Calculated properties

| crystal | space group | functional | result |
|---|---|---|---|
| Hf2Zn | I4/mcm | r2SCAN | mean Bader effective charge Q_B of Hf 0.66 e; mean Bader effective charge Q_B of Zn -1.21 e |
| Al8 Sr3 Y1 | R3m, #160 | r2SCAN | mean Bader effective charge Q_B of Sr 1.19 e; mean Bader effective charge Q_B of Y 1.44 e; mean Bader effective charge Q_B of Al -0.63 e |
| C14H10F2O4S2 | P-1 | r²SCAN+rVV10 | mean Bader effective charge Q_B of C 0.32 e; mean Bader effective charge Q_B of H 0.07 e; mean Bader effective charge Q_B of O -1.10 e; mean Bader effective charge Q_B of S 0.32 e; mean Bader effective charge Q_B of F -0.69 e |
| Cd1 Cu2 Sn1 Te4 | I-42m, #121 | r²SCAN+rVV10 | mean Bader effective charge Q_B of Cu 0.22 e; mean Bader effective charge Q_B of Cd 0.56 e; mean Bader effective charge Q_B of Sn 0.76 e; mean Bader effective charge Q_B of Te -0.44 e |
| Nb1 Se1 Ta1 | P4/nmm, #129 | r²SCAN+rVV10 | mean Bader effective charge Q_B of Ta 0.23 e; mean Bader effective charge Q_B of Nb 0.72 e; mean Bader effective charge Q_B of Se -0.95 e |
| F12 Hg4 Sr1 | Im-3, #204 | r2SCAN | mean Bader effective charge Q_B of Sr 1.76 e; mean Bader effective charge Q_B of Hg 1.51 e; mean Bader effective charge Q_B of F -0.65 e |
| N8 Ra2 Si5 | Pmn2_1, #31 | r2SCAN | mean Bader effective charge Q_B of Ra 1.51 e; mean Bader effective charge Q_B of Si 3.16 e; mean Bader effective charge Q_B of N -2.36 e |
| MgGa3 | I4/mmm | r2SCAN | mean Bader effective charge Q_B of Mg 1.57 e; mean Bader effective charge Q_B of Ga -0.52 e |
| Mn2 Ni3 P1 | R-3m, #166 | r2SCAN | mean Bader effective charge Q_B of Mn 0.78 e; mean Bader effective charge Q_B of Ni -0.31 e; mean Bader effective charge Q_B of P -0.64 e |
| Mn1 O6 Ta2 | P-31m, #162 | r²SCAN+U | mean Bader effective charge Q_B of Mn 1.64 e; mean Bader effective charge Q_B of Ta 2.99 e; mean Bader effective charge Q_B of O -1.27 e |
| Al1 Zn8 | I4/mmm, #139 | r2SCAN | mean Bader effective charge Q_B of Zn -0.09 e; mean Bader effective charge Q_B of Al 0.75 e |
| F8 Hf1 Li2 Sr1 | I-4, #82 | r2SCAN | mean Bader effective charge Q_B of Li 0.92 e; mean Bader effective charge Q_B of Sr 1.73 e; mean Bader effective charge Q_B of Hf 2.94 e; mean Bader effective charge Q_B of F -0.81 e |
| CaCu5-type YCu5 | P6/mmm, #191 | r2SCAN | mean Bader effective charge Q_B of Y 1.75 e; mean Bader effective charge Q_B of Cu -0.35 e |
| C18H36La2O18S6 | P-1, #2 | r²SCAN+rVV10 | mean Bader effective charge Q_B of La 2.34 e; mean Bader effective charge Q_B of H 0.26 e; mean Bader effective charge Q_B of C 0.51 e; mean Bader effective charge Q_B of O -1.28 e; mean Bader effective charge Q_B of S -0.02 e |
| HfTiAu4 | P4/mmm | r2SCAN | mean Bader effective charge Q_B of Hf 1.88 e; mean Bader effective charge Q_B of Ti 1.54 e; mean Bader effective charge Q_B of Au -0.86 e |
| As3 Au1 Pt4 Sr2 | P-4m2, #115 | r2SCAN | mean Bader effective charge Q_B of Sr 1.46 e; mean Bader effective charge Q_B of Pt -0.64 e; mean Bader effective charge Q_B of Au -0.34 e; mean Bader effective charge Q_B of As -0.01 e |
| Ho1 Li1 S2 | R-3m, #166 | r2SCAN | mean Bader effective charge Q_B of Li 0.91 e; mean Bader effective charge Q_B of Ho 1.95 e; mean Bader effective charge Q_B of S -1.43 e |
| Al4 Co1 Rh1 Y2 | Amm2, #38 | r2SCAN | mean Bader effective charge Q_B of Y 1.62 e; mean Bader effective charge Q_B of Co -3.33 e; mean Bader effective charge Q_B of Rh -3.60 e; mean Bader effective charge Q_B of Al 0.92 e |
| Ni1 Pd2 Zn4 | I4/mmm, #139 | r2SCAN | mean Bader effective charge Q_B of Ni -0.40 e; mean Bader effective charge Q_B of Pd -0.48 e; mean Bader effective charge Q_B of Zn 0.34 e |
| Al3 Ge9 Y8 | C2/m, #12 | r2SCAN | mean Bader effective charge Q_B of Y 1.57 e; mean Bader effective charge Q_B of Al 0.53 e; mean Bader effective charge Q_B of Ge -1.57 e |
| Cr1 Zn16 Zr2 | R3m, #160 | r2SCAN | mean Bader effective charge Q_B of Zr 1.44 e; mean Bader effective charge Q_B of Cr 0.46 e; mean Bader effective charge Q_B of Zn -0.21 e |
| Pd7In2Ga2 | P-1 | r2SCAN | mean Bader effective charge Q_B of Pd -0.39 e; mean Bader effective charge Q_B of In 0.75 e; mean Bader effective charge Q_B of Ga 0.63 e |
| Ag1 Au2 Sn1 | Fm-3m, #225 | r2SCAN | mean Bader effective charge Q_B of Au -0.47 e; mean Bader effective charge Q_B of Ag 0.23 e; mean Bader effective charge Q_B of Sn 0.72 e |
| Al1 Co2 Dy6 | Immm, #71 | r2SCAN | mean Bader effective charge Q_B of Dy 0.93 e; mean Bader effective charge Q_B of Co -1.82 e; mean Bader effective charge Q_B of Al -1.91 e |